First-principles data

single zirconium atom on the (111) face of palladium; DFT (PBEsol); distance to the nearest Pd atom (at its lowest site): 2.38 Å; height above the clean surface's outermost atom (at its lowest site): 1.68 Å; Bader charge (at its lowest site): 1.39 e; magnitude of its Hirshfeld spin moment (at its lowest site): 0.00 μB; energy in the hcp hollow less that in the fcc hollow: -0.099 eV